r²SCAN gives the Be_{Al} defect in zinc blende AlAs (charge -1, atom: As with 1 Be at 2.31 Å and 3 Al at 2.45 Å, 2.3 Å from the defect) an As Bader charge q (ground state) of -1.99 e and a defect-induced change in the Bader charge on arsenic of 0.00 e.